PBEsol predicts that orthorhombic Hf5Rh2In4 (Pbam) (relaxed using the r2SCAN functional, c the shortest axis and b the longest) has a ballistic conductance per area (across the (111) plane) of 0.337 ×10¹⁵ S/m².
r2SCAN+SOC predicts that cubic Ag2ScAl (Fm-3m) (remark: not checked against measurements) has a ballistic conductance per area (across the (001) plane) of 0.505 ×10¹⁵ S/m², a ballistic conductance per area (across the (110) plane) of 0.521 ×10¹⁵ S/m², a ballistic conductance per area (across the (111) plane) of 0.556 ×10¹⁵ S/m² and a ballistic conductance per area (mean over all planes) of 0.530 ×10¹⁵ S/m².